{"compound": "YNi2GeSb", "space_group": "Fmm2, orthorhombic", "method": "GGA-PBEsol", "volume [Å^3/atom]": 17.2}
{"compound": "HfRhPdAg", "space_group": "Pmmm, orthorhombic", "method": "GGA-PBEsol", "volume [Å^3/atom]": 15.7}